{"formula": "1T-germanium(II) iodide", "xc": "AFQMC", "E_coh [eV per atom]": 2.573, "experiment": "cohesive energy 2.31 eV per atom (heats of formation)"}
{"formula": "CaClBr", "sg": "P2_1/m", "xc": "AFQMC", "E_coh [eV per atom]": 4.098}
{"formula": "ordered Ga0.5Al0.5BN2", "sg": "Cm", "xc": "AFQMC", "E_coh [eV per atom]": 5.719}
{"formula": "SrMgO4", "sg": "C2", "xc": "AFQMC", "E_coh [eV per atom]": 4.222}
{"formula": "AlKSe2", "sg": "I-42d", "xc": "AFQMC", "E_coh [eV per atom]": 3.743}
{"formula": "ordered Cs0.5Rb0.5NaS", "sg": "P4mm", "xc": "AFQMC", "E_coh [eV per atom]": 2.901}
{"formula": "CaNaAsO4", "sg": "I-4", "xc": "AFQMC", "E_coh [eV per atom]": 4.576}